DFT-r2SCAN gives TiGeSi [Fdd2] an average interband contribution to Im(ε) in the 800–2500 nm range of 26.

r2SCAN+rVV10 gives TaZr₂Te₆ [C2/m] an average interband contribution to Im(ε) in the 800–2500 nm range of 16.

DFT-r2SCAN gives LiTh2Ir4Si3 [P-4m2] an average interband contribution to Im(ε) in the 800–2500 nm range of 25.

DFT-r2SCAN predicts that PbAgNd [P6₃mc] has an average interband contribution to Im(ε) in the 800–2500 nm range of 18.

DFT-r2SCAN gives Zn₂Pt₂Ca₃As₄ [P-3m1] an average interband contribution to Im(ε) in the 800–2500 nm range of 5.1.

DFT-r2SCAN gives Sc₃S [Cmcm] an average interband contribution to Im(ε) in the 800–2500 nm range of 25.

DFT-r2SCAN predicts that CoCrAs₂ [P-3m1] has an average interband contribution to Im(ε) in the 800–2500 nm range of 21.

DFT-r2SCAN predicts that Ga₆IrRu₅ [Immm] has an average interband contribution to Im(ε) in the 800–2500 nm range of 8.1.

DFT-r2SCAN predicts that Sc5Pd4Si6 [Immm] has an average interband contribution to Im(ε) in the 800–2500 nm range of 24.

DFT-r2SCAN predicts that Sn₄RhLa₂ [Amm2] has an average interband contribution to Im(ε) in the 800–2500 nm range of 25.

DFT-r2SCAN predicts that Sn₂In₃Sr₂ [C2/m] has an average interband contribution to Im(ε) in the 800–2500 nm range of 34.

DFT-r2SCAN predicts that AlPd₄MgSc₂ [R-3m] has an average interband contribution to Im(ε) in the 800–2500 nm range of 26.

DFT-r2SCAN gives InAu₄Mg₂Y [R-3m] an average interband contribution to Im(ε) in the 800–2500 nm range of 45.

DFT-r2SCAN gives RhCaSi₄ [C2/m] an average interband contribution to Im(ε) in the 800–2500 nm range of 20.

DFT-r2SCAN predicts that Ru₃Sc₃SiSb₂ [P-62m] has an average interband contribution to Im(ε) in the 800–2500 nm range of 14.

r2SCAN+rVV10 predicts that PtCoTe₄ [P2/m] has an average interband contribution to Im(ε) in the 800–2500 nm range of 25.